DFT results

TiSi2O6 (space group C2); DFT-PBEsol; lattice parameter along the a axis 9.402 Å; lattice parameter b 4.967 Å; c-axis length 5.689 Å; mass per unit volume 2.501 g cm⁻³; mean nearest-neighbour distance 1.647 Å; lattice angle β of the conventional cell 91.36 degrees
HfZr3S8 (space group No. 121), pressurized to 1 GPa; GFN1-xTB (tight binding) (remark: doubtful); average electron effective mass 1.85 m_0
Zn2HgS2Te (space group No. 156); Stillinger-Weber (force field); volume 24.0 Å^3/atom
GdZrPt6 (space group No. 194); PBE+U; net magnetic moment μ 0.88 Bohr magnetons per atom
HgMgSnSe2S2 (space group No. 5); DFT-PBEsol; computed E_g (direct) 1.202 eV
rutile-type ruthenium dioxide, under uniaxial strain of -0.5% in the [001] direction; PET-MAD-S 1.6 (machine-learned potential); min. optical phonon freq. at Γ (imag. as negative) 168.4 cm⁻¹
Hf2ZrS6, two-dimensional crystal, biaxially strained in plane by +2%; SCAN; conduction band minimum below the vacuum level 5.10 eV
Sr2TiFeO6 (space group P4/mmm); DFT-PBEsol; DOS near E_F (about ±0.2 eV) 0.181 states/eV per atom; spin polarization around the Fermi energy -53.38 %; maximum atom-resolved spin moment 2.509 μ_B
HgZn7SeTe7 (space group No. 6); PET-OMat-S (machine-learned potential); arithmetic mean of the Voigt and Reuss shear moduli 20.21 GPa; Young's modulus (Voigt–Reuss–Hill average) 52.17 GPa; ν_H 0.291; longitudinal wave velocity of the polycrystalline aggregate 3.466 km/s; S-wave velocity of the polycrystalline material 1.882 km/s; elastic-constant Debye temperature T_D 202.0 K
InAl3N4 (space group No. 156); GW (G0W0 from PBE); computed E_g (direct) 2.404 eV
NaLiCr2F8 (space group No. 71), (100)-plane biaxial strain: +2.4%; MACE-MPA-0 (machine-learned potential); volume 13.3 Å^3/atom
SrPbBiTaO6 (space group No. 38), Amm2 ordering, 0% unlike pairs; SevenNet-0 (machine-learned potential); formation energy -2.09 eV/atom